Simulation summary

compound & space group & theory & DOS at E_F [per eV per atom] \\
\hline
La3Pd7Ga4 & C2/m & DFT (r2SCAN) & 0.47 \\
MnFe3Al & P21/c & DFT (r2SCAN) & 0.56 \\
ZrCrB2 & Amm2 & DFT (r2SCAN) & 0.086 \\
Sc2Rh4Ir2B & I4/mmm & DFT (r2SCAN) & 0.49 \\
YPd4Sn & C2/m & DFT (r2SCAN) & 0.37 \\
SrLa3Ir8 & R3m & DFT (r2SCAN) & 0.82 \\
La2Ir3PdAs4 & P-4m2 & DFT (r2SCAN) & 0.50 \\
Au7Al2Sn2 & P-1 & DFT (r2SCAN) & 0.32 \\
La2GeSi & Amm2 & DFT (r2SCAN) & 0.67 \\
BaCaCuGe2Si & Fmmm & DFT (r2SCAN) & 0.16 \\
TaWCrMn & F-43m & DFT (r2SCAN) & 0.30 \\
Sc6Sn2P & P-62m & DFT (r2SCAN) & 0.85 \\
ScZrAu2Ga2 & P-6m2 & DFT (r2SCAN) & 0.63 \\
Tb5Sb3 & P63/mcm & r2SCAN+rVV10 & 0.68 \\
Ba2ZnIn3Sn4 & P-4m2 & DFT (r2SCAN) & 0.26 \\
Ag5Zn2Al4 & C2/m & DFT (r2SCAN) & 0.27 \\